Simulation summary

- TaNbO5 (Pmm2, orthorhombic), -1% biaxial strain in the (001) plane: GGA-PBEsol electron effective mass 0.56 m₀
- Bi4O4SeTe (C2/m, monoclinic): r²SCAN electron effective mass 0.16 m₀
- corundum-type In2O3, -2.4% biaxial strain in the (0001) plane: PBE+D3 electron effective mass 0.17 m₀ [lab value: unstrained In2O3 (Ia-3): electron mass 0.3 m_e (crystalline)]
- YAlS3 (Imma): WC electron effective mass 0.78 m₀
- B-Ta2O5 (C2/c, monoclinic): vdW-DF-cx electron effective mass 1.61 m₀
- HfZrO4 (P-4m2, tetragonal): LDA electron effective mass 0.77 m₀
- LaScAl2O6 (I-42m, tetragonal), at 1.5 GPa: GGA-PBE electron effective mass 1.38 m₀
- PbZrS3 (P4mm, tetragonal): SCAN (remark: doubtful) electron effective mass 0.50 m₀